Simulation summary

mullite-type Bi2Ga2Al2O9(010) slab, terminated by Bi (out of BiGa), with 2 O, Ga (out of BiGa) and O beneath, from the bulk band edges / r2SCAN / electron affinity 2.92 eV